Computed values

| Crystal | Symmetry | System | Theory | Remark | Electron work function [eV] |
|---|---|---|---|---|---|
| Fe5Co6Al | - | (001) film, about 12 Å thick ({110} on the underlying cubic axes) | DFT-r2SCAN | - | 4.97 |
| Rh2Ga2Ge | P-3m1 | (10-10) facet, slab thickness = 7.2 Å | DFT-r2SCAN | - | 4.61 |
| Li2UTe3 | C2/m | (010) facet, slab thickness = 19.1 Å | DFT-PBEsol | - | 4.17 |
| SnTe2 (tin ditelluride) | P-3m1 | (0001) facet, slab thickness = 17.1 Å | HISS | - | 5.23 |
| MgLaZnIn2 | I-4m2 | (100) surface, 4.5 Å film | HISS | - | 3.63 |
| CaLa2Zn | P4mm | (110) facet, slab thickness = 10.3 Å | r²SCAN+SOC | - | 2.81 |
| CeRuSn | C2/m | (001) facet, slab thickness = 9.6 Å | DFT-r2SCAN | - | 4.15 |
| PdNi5 | P-62m | (10-10) facet, slab thickness = 11.3 Å | DFT-r2SCAN | - | 4.30 |
| V4Ru4Ir5 | I4/m | (100) surface, 4.8 Å film | DFT-PBEsol | - | 4.59 |
| V2TaNb2C5 | C2/m | (110) facet, slab thickness = 11.6 Å | rev-vdW-DF2 | - | 4.51 |
| NbW4 | C2/m | (100) surface, 19.4 Å film | DFT-PBEsol | - | 4.44 |
| Nb2IrAl3 | - | (10-10) thin film, thickness t ≈ 9 Å (ordered-cell indices) | HISS | - | 3.95 |
| SrPd2Si2 | I4/mmm | (100) surface, 4.3 Å film | AM05 | - | 3.16 |
| ScTi2Ru3 | P4/mmm | (110) facet, slab thickness = 8.7 Å | HISS | - | 4.35 |
| NbWSnS6 | - | substitutional selenium on the sulfur site (Se_{S}) (next to 2 Nb and 1 W) in a sheet, 1 out of 30 | DFT-PBEsol | - | 5.81 |
| BaSr2Cu | R-3m | (11-20) surface, 10.9 Å film | DFT-r2SCAN | - | 2.47 |
| WMo2S3Te3 | Cm | atomically thin sheet, 2-layer-thick film | optPBE-vdW | doubtful | 5.98 |
| La4PdAg3 | P4/mmm | (110) facet, slab thickness = 13.2 Å | DFT-r2SCAN | - | 2.80 |
| Hf5NbIn2 | I4/mmm | (100) surface, 6.5 Å film | DFT-HSE06 | - | 4.05 |
| Hf2Ti2VSe10 | - | As substituting for Se (next to 1 Hf and 2 Ti) in a sheet, 10% As | DFT (LDA) | doubtful | 5.49 |
| Ca2Ir2InSn3 | Cm | (010) surface, 6.5 Å film | DFT-PBEsol | - | 3.91 |
| ZrPd2In | - | (110) thin film, about 9 Å thick, with tin in place of the outermost indium | DFT-PBEsol | - | 4.15 |
| Mg2RuGa | P63/mmc | (10-10) surface, 11.2 Å film | r²SCAN-L | - | 3.65 |
| ordered Ti2Ge0.5Si0.5 | P4/mcc | (101) facet, slab thickness = 5.8 Å | DFT (LDA) | - | 3.71 |
| MgScZr | - | (100) film, about 8 Å thick, with Al for the outermost Mg | DFT-PBEsol | - | 3.40 |
| Ti4FeRh | P4/mmm | (101) facet, slab thickness = 5.7 Å | r²SCAN+rVV10 | - | 3.29 |
| ordered W0.25Mo0.75C | Pmn21 | (100) facet, slab thickness = 5.8 Å | DFT-HSE06 | - | 4.35 |
| Ni3InAl2 | P4/mmm | (101) facet, slab thickness = 11.1 Å | DFT (LDA) | - | 4.35 |
| Sc2PTe2 | R-3m | atomically thin sheet, 1-layer | HSE06+D3(BJ) | - | 5.76 |
| MgYAuAg | - | (110) thin film, around 7 Å in thickness | DFT-PBEsol | - | 3.50 |
| Hf2Pt3Pd | P4mm | (110) facet, slab thickness = 7.2 Å | DFT-PBEsol | - | 4.55 |
| VPt8 | - | (110) thin film, about 12 Å thick, with gold in place of the outermost platinum | DFT-HSE06 | - | 5.02 |